DFT results

| formula | symmetry | method | remark | result |
|---|---|---|---|---|
| Ce₃PbSn₆ | Cmmm, #65 | r²SCAN | - | NN Sn–Sn separation 3.02 Å; Ce–Pb nearest-neighbor distance 3.27 Å; Ce–Sn nearest-neighbor distance 3.27 Å |
| ThV₂O₆ | C2/m, #12 | r2SCAN+U shifted to the HSE06 gap | - | refractive index n (λ → ∞) 2.23; ion-clamped dielectric constant 4.99; real refractive index (589 nm) 2.34; long-wavelength birefringence 0.309; birefringence Δn at 589 nm 0.399; νd 11 |
| FePt₂Au | R3̄m, #166 | r²SCAN | - | total magnetic moment per atom 0.0 μB/atom |
| EuCrAmSnO₆ | F4̄3m, #216 | r2SCAN+U | - | Drude plasma frequency 0.90 eV; r.m.s. Fermi speed 0.58 ×10⁵ m/s; resistivity–mean free path product (ρλ) 39.3 ×10⁻¹⁶ Ω m²; degree of spin polarization of the current 100 % |
| ordered K₂Mg₀.₅Zn₀.₅Sn | C2/m, #12 | r²SCAN | - | Zn–Sn nearest-neighbor distance 2.60 Å; Mg–Sn nearest-neighbor distance 2.77 Å; K–Sn nearest-neighbor distance 3.73 Å |
| ZnNi₅Se₈ | F4̄3m, #216 | r²SCAN | metallic, and in good metals electrons carry most of the heat | Pugh ratio (K/G) 2.75; speed of sound (longitudinal) 4.39 km s⁻¹; shear-wave speed cs 2.17 km s⁻¹; mean acoustic wave velocity 2.44 km s⁻¹; characteristic Debye temperature Θ 274 K; lower limit of lattice thermal conductivity 0.69 W/(m·K) |
| Rb₂Hg₂CrBr₄ | I4/mmm, #139 | HSE | - | calculated minimum vertical gap between the valence and conduction bands 2.02 eV; calculated band gap in the presence of spin-orbit coupling 1.87 eV |
| Fr₂KYBr₆ | Fm3̄m, #225 | r2SCAN+rVV10 | - | mean atoms-in-molecules (AIM) charge on Fr 0.89 e; mean atoms-in-molecules (AIM) charge on K 0.82 e; mean atoms-in-molecules (AIM) charge on Y 2.09 e; mean atoms-in-molecules (AIM) charge on Br -0.78 e |
| Ti₄SiP | P4/mcc, #124 | r²SCAN | - | reflectivity for light of wavelength 450 nm 51 %; reflectivity for light of wavelength 550 nm 53 %; reflectivity for light of wavelength 633 nm 54 %; reflectivity for light of wavelength 650 nm 55 % |
| RbPaNpO₆ | Imma, #74 | r²SCAN | - | heat of formation -3.2 eV atom⁻¹ |
| Sc₃SiSe₂ | Immm, #71 | r²SCAN | - | ε″ (interband, 3 eV) 9.6; ε″ (interband, 5 eV) 6.0 |
| BeSnAsP | I2₁2₁2₁, #24 | r2SCAN shifted to the HSE06 gap | - | refractive index n (λ → ∞) 3.20; ion-clamped dielectric constant 10.2; real refractive index (589 nm) 3.74; long-wavelength birefringence 0.145; birefringence Δn at 589 nm 0.285; direct absorption onset at α = 1 μm⁻¹ 2.16 eV |